Simulation summary

HfZr3O8 (C222), +3% biaxial strain in the (100) plane; LDA; volume: 14.1 Å^3/atom
MgSiN<sub>2</sub> (P3m1); revPBE; volume: 11.3 Å^3/atom
Mg<sub>2</sub>In<sub>2</sub>O<sub>5</sub> (P6<sub>3</sub>/mmc); MACE-MPA-0 (machine-learned potential); volume: 13.4 Å^3/atom
ordered Sc<sub>0.5</sub>In<sub>0.5</sub>N (R-3m); r2SCAN; volume: 12.0 Å^3/atom